Calculated properties

[DFT-PBEsol] HfRuPtSi2 (space group I-4m2): formation energy = -0.83 eV/atom